HSE06 run on h-BN (P6_3/mmc), (V(N) + V(B)) complex, at the measured lattice, charge -1, spin 1/2, about C2v symmetry, nucleus: B with 3 N at 1.44 to 1.47 Å, 2.87 Å from the atom with the most spin, mean of 2 alike finished: e²qQ/h for ¹¹B = 3.63 MHz, electric field gradient asymmetry parameter = 0.12, Voronoi spin population of the atom = -0.002 electrons, integrated p spin density inside the atomic PAW sphere = -0.001 electrons